{"formula": "tetragonal Rh3CuIn4", "sg": "I4/mmm, no. 139", "xc": "DFT-r2SCAN", "shortest Rh–In distance [angstrom]": 2.74, "shortest Cu–In distance [angstrom]": 2.79}
{"formula": "RhPd3Pt4", "sg": "Immm", "xc": "DFT-r2SCAN", "shortest Rh–Pt distance [angstrom]": 2.68, "Pd–Pd nearest-neighbor distance [angstrom]": 2.72, "Pt–Pt nearest-neighbor distance [angstrom]": 2.72, "shortest Rh–Pd distance [angstrom]": 2.72}
{"formula": "orthorhombic Sr2PdPtN2", "sg": "Pmmm, no. 47", "xc": "DFT-r2SCAN", "shortest Pt–N distance [angstrom]": 1.90, "shortest Pd–N distance [angstrom]": 1.95, "shortest Sr–N distance [angstrom]": 2.66}
{"formula": "orthorhombic ScMg5Ga6", "sg": "Immm, no. 71", "xc": "DFT-r2SCAN", "shortest Sc–Ga distance [angstrom]": 2.90, "shortest Mg–Ga distance [angstrom]": 2.91}
{"formula": "tetragonal Sr2Pb2Cu2RuO8Cl", "sg": "P4/mmm, no. 123", "xc": "DFT-r2SCAN", "shortest Ru–O distance [angstrom]": 1.93, "shortest Cu–O distance [angstrom]": 1.94, "shortest Pb–O distance [angstrom]": 2.44, "shortest Sr–O distance [angstrom]": 2.75, "shortest Pb–Cl distance [angstrom]": 3.35}
{"formula": "cubic Sr2CrTaO6", "sg": "Fm-3m, no. 225", "xc": "r²SCAN+U", "shortest Cr–O distance [angstrom]": 1.97, "shortest Ta–O distance [angstrom]": 1.97, "shortest Sr–O distance [angstrom]": 2.79}
{"formula": "tetragonal Rb4Cu3Cl10", "sg": "I4/mmm, no. 139", "xc": "r²SCAN+rVV10", "shortest Cu–Cl distance [angstrom]": 2.38, "shortest Rb–Cl distance [angstrom]": 3.26}
{"formula": "rhombohedral HoGa3", "sg": "R-3m, no. 166", "xc": "DFT-r2SCAN", "Ga–Ga nearest-neighbor distance [angstrom]": 2.65, "shortest Ho–Ga distance [angstrom]": 2.93}
{"formula": "tetragonal ScPd5Al4", "sg": "P4/mmm, no. 123", "xc": "DFT-r2SCAN", "shortest Pd–Al distance [angstrom]": 2.61, "shortest Sc–Pd distance [angstrom]": 2.89}
{"formula": "ZrFe3Zn9", "sg": "C2/m", "xc": "DFT-r2SCAN", "shortest Fe–Zn distance [angstrom]": 2.48, "Zn–Zn nearest-neighbor distance [angstrom]": 2.50, "shortest Zr–Zn distance [angstrom]": 2.93}
{"formula": "CuSF", "sg": "P-1", "xc": "DFT-r2SCAN", "shortest Cu–F distance [angstrom]": 1.87, "S–S nearest-neighbor distance [angstrom]": 2.02}
{"formula": "orthorhombic PbSnS2", "sg": "Pmc21, no. 26", "xc": "r²SCAN+rVV10", "shortest Sn–S distance [angstrom]": 2.56, "shortest Pb–S distance [angstrom]": 2.80}